Simulation summary

BN (F-43m), Cr on B's site, charge -1, spin 2, about Cs symmetry, nucleus: B with 4 N at 1.49 to 1.59 Å, 2.6 Å from the atom with the most spin, mean of 4 alike | r2SCAN on HSE06 geometries (remark: in a test radical the isotropic part was over 25% off the all-electron value) | isotropic hyperfine parameter a for ¹¹B: 3.09 MHz | ¹¹B anisotropic hyperfine constant b (A∥ = a + 2b): 1.20 MHz